Relaxed structures from a DFT study of interstitial H near the interface of Al2O3 on In0.5Ga0.5As(110)

They can include metastable forms and reference structures, such as a clean host or a free molecule. Learned potentials proposed many of the starting structures, and made any amorphous part.

A periodic cell (Al120As108Ga60H9In48O180, charge +1), relaxed in HSE06:
525
Lattice="11.849 12.4576 0 -11.849 12.4576 0 0.4713 -0.3127 30.4117" pbc="T T T"
As 1.604 3.838 0.19
As -4.474 8.246 0.186
As 7.366 8.262 0.201
As 1.652 8.401 0.219
As 1.659 16.594 0.157
As 1.635 20.626 0.203
As -10.254 12.27 0.334
As 1.632 12.511 0.332
As -4.017 16.59 0.412
As 7.823 16.587 0.428
Ga 3.121 18.621 0.499
Ga 3.462 6.847 0.59
Ga -2.757 14.345 0.636
Ga 9.077 14.353 0.637
Ga -2.933 6.438 0.653
Ga -2.892 10.015 0.718
Ga 8.963 10.025 0.72
Ga -2.936 18.908 0.66
H 2.69 4.767 0.756
As -4.085 12.267 0.833
As 7.76 12.271 0.834
Ga -9.094 10.191 0.871
Ga 2.766 10.451 0.902
Ga -9.103 14.289 0.948
Ga 2.789 14.597 0.898
H -3.259 12.286 2.106
H 8.587 12.282 2.107
In 0.205 4.069 2.441
In 0.245 16.587 2.369
As -1.371 6.188 2.545
In -5.755 8.196 2.483
In 0.286 8.232 2.488
In 6.165 8.277 2.535
In -11.681 12.311 2.538
In 0.18 12.377 2.522
In -5.706 16.598 2.458
In 6.147 16.63 2.513
In 0.291 20.652 2.456
As -1.364 1.985 2.635
As -7.406 10.237 2.633
As -1.382 10.251 2.635
As -7.372 14.549 2.634
As -1.353 14.497 2.628
As 4.489 14.589 2.645
As -1.402 18.644 2.563
As 4.463 18.62 2.592
As 4.53 6.214 2.666
As 4.452 10.286 2.652
In -5.973 12.377 2.713
In 5.883 12.425 2.724
As -1.396 22.666 2.655
As 1.727 4.117 4.598
Ga -2.779 6.182 4.637
As -4.188 8.232 4.595
As 1.752 8.246 4.648
As -10.105 12.387 4.642
As 1.739 12.411 4.641
Ga -2.838 14.474 4.648
As -4.198 16.558 4.609
As 1.705 16.578 4.588
As 7.691 16.564 4.625
Ga -2.797 18.624 4.641
As 1.751 20.669 4.632
Ga 3.115 6.183 4.705
As 7.676 8.246 4.654
Ga -8.758 10.291 4.711
Ga -2.83 10.305 4.664
Ga 3.092 10.331 4.727
Ga 9.028 10.319 4.687
As -4.226 12.391 4.679
As 7.625 12.399 4.693
Ga -8.762 14.493 4.718
Ga 3.085 14.52 4.711
Ga 9.018 14.47 4.668
Ga 3.148 18.606 4.669
As -1.454 2.016 6.724
In 0.135 4.097 6.694
As -1.454 6.171 6.723
As 4.476 6.161 6.747
In -5.769 8.229 6.699
In 6.062 8.24 6.728
In 0.12 8.252 6.704
As -7.36 10.313 6.734
As -1.461 10.338 6.715
As 4.485 10.329 6.749
In -11.701 12.408 6.72
In 0.134 12.415 6.712
As -1.472 14.479 6.716
In -5.775 16.547 6.719
In 0.13 16.552 6.683
In 6.086 16.556 6.717
As -1.466 18.623 6.724
As 4.481 18.618 6.736
In 0.126 20.696 6.685
As -1.448 22.792 6.728
In -5.785 12.402 6.787
In 6.062 12.418 6.797
As -7.383 14.48 6.769
As 4.466 14.494 6.765
As 1.706 4.096 8.791
Ga -2.821 6.169 8.81
Ga 3.073 6.17 8.79
As -4.182 8.246 8.78
As 7.666 8.249 8.794
As 1.713 8.253 8.775
Ga -8.758 10.314 8.777
Ga -2.828 10.331 8.785
Ga 3.083 10.327 8.787
Ga 9.024 10.333 8.791
As -10.121 12.399 8.799
As -4.192 12.409 8.848
As 1.718 12.408 8.793
Ga -8.77 14.484 8.84
Ga -2.823 14.48 8.808
Ga 3.078 14.492 8.834
Ga 9.034 14.481 8.812
As -4.194 16.55 8.804
As 7.663 16.549 8.805
As 1.701 16.557 8.784
Ga -2.825 18.626 8.812
Ga 3.079 18.627 8.777
As 1.711 20.705 8.766
As 7.661 12.413 8.852
As 4.468 6.169 10.821
As -7.36 10.324 10.802
As -1.478 10.335 10.846
As 4.487 10.329 10.807
As 4.467 18.625 10.814
In 0.134 -0.052 10.882
As -1.467 2.025 10.889
In 0.134 4.089 10.899
As -1.457 6.171 10.887
In -5.789 8.235 10.853
In 6.057 8.239 10.864
In 0.128 8.261 10.867
In -5.808 12.424 10.919
In 0.129 12.411 10.88
In 6.041 12.428 10.921
As -7.405 14.486 10.913
As -1.472 14.486 10.887
As 4.442 14.487 10.909
In -5.796 16.549 10.886
In 0.135 16.548 10.894
In 6.053 16.549 10.881
As -1.46 18.628 10.889
In 0.13 20.716 10.862
As -1.477 22.79 10.85
Ga 3.111 6.176 12.875
As 1.758 8.262 12.908
Ga -8.686 10.324 12.87
Ga 3.16 10.327 12.875
Ga -2.935 10.353 12.853
Ga 8.914 10.353 12.856
As -10.095 12.372 12.943
As 1.751 12.374 12.94
Ga 3.112 18.634 12.869
As 1.758 20.719 12.905
As 1.766 4.095 12.954
Ga -2.853 6.17 12.951
As -4.237 8.23 12.955
As 7.611 8.23 12.963
As -4.263 12.446 13.019
As 7.585 12.445 13.021
Ga -8.737 14.459 13.023
Ga -2.868 14.489 12.955
Ga 3.11 14.46 13.02
Ga 8.98 14.487 12.951
As -4.243 16.569 12.994
As 1.764 16.553 12.952
As 7.606 16.567 12.989
Ga -2.852 18.629 12.956
As -1.39 2.056 14.942
In 0.093 8.326 14.933
As -1.58 10.295 14.86
As -7.264 10.397 14.881
As 4.58 10.396 14.886
In -0.002 12.349 14.883
In 11.847 12.346 14.883
In 0.096 20.783 14.934
As -1.579 22.75 14.863
In 0.19 4.109 15.034
As -1.417 6.177 14.986
As 4.375 6.169 14.985
In -5.847 8.219 15.042
In 5.999 8.218 15.049
As -1.39 14.516 14.95
In 0.192 16.567 15.035
As -1.416 18.635 14.991
As 4.378 18.629 14.979
In -5.856 16.549 15.094
In 5.988 16.549 15.083
As -7.394 14.461 15.155
As 4.453 14.46 15.152
In -5.614 12.458 15.316
In 6.232 12.457 15.317
Ga 2.6 6.453 16.698
Ga -8.83 10.299 16.736
Ga 3.011 10.299 16.74
Ga 2.607 18.909 16.694
Ga -2.918 10.28 16.933
Ga 8.93 10.276 16.934
As -10.227 12.365 16.916
As 1.619 12.368 16.919
As 7.885 16.336 16.942
Ga -2.843 6.055 16.994
Ga -9.048 14.487 17.022
Ga 2.801 14.491 17.022
As -3.956 16.331 16.952
Ga -2.838 18.509 17.002
As 1.362 8.482 17.143
As 1.371 20.94 17.141
As -4.28 8.093 17.169
As 7.569 8.088 17.172
Ga -2.316 14.29 17.24
Ga 9.515 14.295 17.22
As 1.476 4.25 17.325
As 1.481 16.711 17.325
As -4.031 12.462 17.442
As 7.816 12.459 17.441
H -7.881 10.405 18.006
H 3.957 10.398 18.012
H -4.728 16.445 18.249
H 7.114 16.443 18.238
O 3.575 6.634 18.333
O -1.522 9.976 18.299
O 3.58 19.09 18.332
O -1.522 22.425 18.297
O -1.104 2.776 18.424
O -1.089 15.249 18.436
O -1.901 5.528 18.834
O -1.896 17.991 18.845
O -8.459 13.905 18.897
O 3.39 13.908 18.898
Al -0.566 4.383 19.034
O -1.393 12.911 19.066
O 10.454 12.897 19.07
O -6.875 16.517 19.14
O 4.976 16.515 19.141
Al -0.552 16.857 19.058
Al -0.869 11.326 19.219
Al 10.982 11.316 19.217
Al -9.756 12.588 19.283
Al 2.092 12.594 19.287
Al 3.785 5.28 19.407
Al 3.788 17.736 19.406
Al 3.855 7.845 19.576
Al -4.815 8.438 19.618
Al 7.032 8.438 19.618
O -6.689 9.019 19.583
O 5.158 9.021 19.585
Al 3.857 20.3 19.576
Al -2.118 9.095 19.734
O -3.807 9.865 19.698
O 8.041 9.864 19.692
O 0.792 11.169 19.733
Al -2.119 21.548 19.734
O 0.794 23.619 19.728
Al -0.706 1.79 19.94
O -3.095 7.651 19.865
Al -0.703 14.257 19.949
O -3.098 20.108 19.874
Al -7.835 15.134 19.991
Al 4.014 15.135 19.993
O -5.587 11.559 20.07
O 6.26 11.559 20.071
O 2.775 4.076 20.233
Al -2.858 6.018 20.239
O 2.775 16.536 20.235
Al -2.858 18.475 20.25
O 1.091 1.35 20.26
Al -6.998 10.606 20.33
Al 4.849 10.608 20.334
O -8.653 11.273 20.254
O 3.196 11.279 20.257
O 1.093 13.814 20.265
O 2.295 20.819 20.35
O 0.732 5.721 20.435
O 2.296 8.371 20.351
O -5.922 14.751 20.418
O 5.928 14.75 20.42
Al -5.62 16.468 20.398
Al 6.23 16.467 20.401
O 0.72 18.166 20.428
O -4.509 5.375 20.532
O 4.516 6.496 20.521
Al 1.886 10.108 20.542
O -4.511 17.833 20.535
O 4.519 18.952 20.52
Al 1.886 22.557 20.537
O -0.921 3.595 20.699
O -0.577 8.525 20.686
O -0.923 16.053 20.716
O -0.575 20.979 20.682
O -1.786 10.723 20.776
O 10.063 10.714 20.774
Al -3.757 11.191 20.773
Al 8.092 11.19 20.768
Al -5.539 13.126 20.758
Al 6.309 13.125 20.76
Al 0.792 7.4 20.911
Al 0.788 19.849 20.908
O -3.813 12.973 21.118
O 8.036 12.971 21.115
O -5.156 7.939 21.392
O 6.689 7.94 21.392
Al 1.658 4.619 21.488
Al 1.657 17.073 21.491
Al 5.929 6.315 21.601
Al 5.931 18.773 21.604
O -1.189 13.655 21.695
O 10.661 13.657 21.691
O -8.312 14.589 21.671
O 3.537 14.593 21.674
Al 1.843 1.783 21.78
Al 1.844 14.242 21.788
O -2.024 5.924 21.855
O -6.413 16.954 21.917
O 5.44 16.955 21.92
O -2.027 18.378 21.867
Al -0.677 9.939 21.983
Al -0.675 22.39 21.98
O -6.877 10.18 22.105
O 4.97 10.182 22.109
O -6.61 12.865 22.08
O 5.237 12.866 22.081
Al -1.637 4.19 22.213
O 1.18 9.955 22.156
Al -2.845 13.86 22.234
Al 9.004 13.86 22.228
Al -1.638 16.645 22.231
O 1.182 22.41 22.152
O -4.103 10.48 22.404
O 7.746 10.476 22.4
O 1.129 3.198 22.509
Al -5.402 9.248 22.547
Al 6.445 9.248 22.545
O 1.13 15.657 22.517
O -3.112 15.593 22.61
O 8.74 15.594 22.599
O 2.613 5.431 22.727
O 0.566 7.088 22.725
O 2.615 17.889 22.724
O 0.566 19.536 22.721
Al -1.226 7.15 22.986
O -10.445 12.962 22.957
O 1.406 12.96 22.958
Al -7.037 14.422 22.989
Al 4.812 14.425 22.99
Al -1.224 19.601 22.998
Al -0.389 12.875 23.055
Al 11.458 12.873 23.051
O 5.187 6.585 23.169
O -1.434 8.876 23.195
Al -7.097 11.6 23.234
Al 4.752 11.602 23.239
O 5.186 19.044 23.171
O -1.429 21.328 23.196
Al 4.313 5.022 23.331
O -0.813 11.237 23.302
O 11.034 11.235 23.296
Al 4.312 17.481 23.334
O -0.724 4.38 23.698
Al 1.952 9.659 23.718
O -2.919 12.89 23.715
O 8.93 12.888 23.708
O -0.723 16.834 23.715
Al 1.955 22.115 23.714
O 2.882 8.179 23.834
O 2.881 20.634 23.833
Al 1.956 6.616 23.914
Al 7.946 11.381 23.949
O -5.413 14.419 23.893
O 6.442 14.424 23.886
Al 1.956 19.071 23.916
Al -3.906 11.385 23.956
O -7.585 15.866 24.037
O 4.269 15.868 24.042
O -8.653 10.892 24.126
O 3.189 10.898 24.13
Al -4.263 15.749 24.112
Al 7.594 15.755 24.101
O -5.722 8.724 24.178
O 6.127 8.724 24.178
O -5.607 11.68 24.198
O 6.248 11.686 24.195
O -7.771 13.189 24.155
O 4.084 13.189 24.158
Al 0.453 2.988 24.273
Al 0.461 15.446 24.291
O -0.677 1.552 24.361
Al 4.519 7.643 24.395
O -0.674 14.011 24.366
Al 4.517 20.1 24.398
Al -9.511 13.024 24.476
Al 2.34 13.017 24.478
O -1.737 6.697 24.604
Al -1.137 10.039 24.603
O -1.734 19.154 24.617
Al -1.136 22.496 24.6
O -4.941 17.193 24.667
O 6.928 17.203 24.656
O 3.592 6.023 24.908
O 0.688 9.681 24.918
O 3.589 18.48 24.908
O 0.692 22.148 24.915
O 2.046 2.237 24.964
O -2.985 10.283 24.96
O 8.865 10.282 24.958
O 2.055 14.689 24.958
Al -0.628 5.332 25.236
Al -2.343 13.736 25.22
Al 9.497 13.734 25.215
Al -5.857 13.125 25.268
Al 6.004 13.137 25.257
O -3.035 15.368 25.347
O 8.815 15.37 25.343
Al -0.621 17.787 25.254
O 0.899 6.384 25.39
O 0.899 18.848 25.39
Al -8.163 15.239 25.566
Al 3.687 15.238 25.571
O 0.219 3.835 25.831
O 0.235 16.293 25.849
Al -5.306 8.497 25.895
Al 6.545 8.493 25.893
Al -8.533 11.018 25.957
Al 3.31 11.024 25.966
O -9.788 12.263 26.034
O 2.044 12.255 26.033
O -4.147 12.921 25.958
O 7.711 12.929 25.953
O -4.335 7.001 26.066
Al -2.586 7.021 26.134
O -7.038 8.167 26.117
O 4.814 8.156 26.116
O -4.333 19.455 26.07
Al -2.583 19.475 26.147
O 4.916 11.441 26.308
O -6.937 11.463 26.316
O -6.857 14.248 26.338
O 5.005 14.249 26.335
Al -5.012 17.757 26.293
Al 6.841 17.757 26.285
O -1.08 10.307 26.385
O -1.08 22.761 26.38
Al 3.779 5.611 26.633
Al 3.775 18.064 26.637
O 2.988 3.986 26.724
O -1.652 5.645 26.742
O 2.988 16.439 26.732
O 2.514 9.704 26.819
Al 0.651 9.936 26.77
Al -2.878 10.092 26.779
Al 8.976 10.088 26.779
O -1.655 18.097 26.753
O 2.515 22.166 26.82
Al 0.652 22.397 26.766
O -4.723 9.809 26.915
O 7.132 9.803 26.913
O -1.764 13.865 26.869
O 10.078 13.861 26.864
O 5.363 5.434 27.096
Al 1.175 6.797 27.134
Al -2.87 15.494 27.147
Al 8.968 15.492 27.144
O 5.364 17.887 27.073
Al 1.177 19.266 27.135
Al 1.311 3.657 27.196
Al 1.317 16.12 27.238
O -2.409 8.358 27.262
O -2.406 20.815 27.275
O 2.891 6.954 27.439
O 2.893 19.416 27.43
Al 3.733 8.56 27.497
O -4.125 16.749 27.48
O 7.718 16.747 27.48
Al 3.732 21.018 27.506
O 0.302 8.258 27.588
O 0.302 20.726 27.582
Al -6.104 10.723 27.686
Al 5.749 10.714 27.68
Al -3.946 12.786 27.717
Al 7.909 12.785 27.713
O 0.936 1.984 27.816
Al -10.092 12.784 27.788
Al 1.755 12.777 27.801
O 0.941 14.43 27.813
O 0.746 5.239 27.947
O 0.739 17.718 27.943
O 0.498 23.927 27.944
O -2.787 11.459 27.972
O 0.504 11.453 27.961
O 9.067 11.459 27.969
Al 4.953 13.647 28.076
Al -6.906 13.662 28.084
Al -0.777 1.846 28.218
O 3.385 12.99 28.245
Al -0.767 14.305 28.229
O -1.455 3.496 28.299
Al -0.999 5.196 28.322
O -5.581 12.325 28.298
O 6.277 12.315 28.288
O -8.482 13.028 28.287
O -3.804 14.431 28.269
O 8.041 14.43 28.27
O -1.451 15.954 28.306
Al -0.996 17.656 28.336
O -7.113 9.564 28.475
O 4.745 9.55 28.472
Al -1.202 8.24 28.594
Al -1.189 20.701 28.605
Al -1.132 11.469 28.76
Al 10.72 11.475 28.762
Al -4.894 15.756 28.842
Al 6.947 15.755 28.851
O -6.417 15.024 29.012
O 5.431 15 29.025
O -1.328 6.591 29.33
O -1.346 19.052 29.34
O -1.268 9.798 29.468
O -1.153 13.155 29.488
O 10.702 13.162 29.487
O -1.267 22.263 29.473
H 4.765 6.091 29.757
H 4.67 18.321 29.764
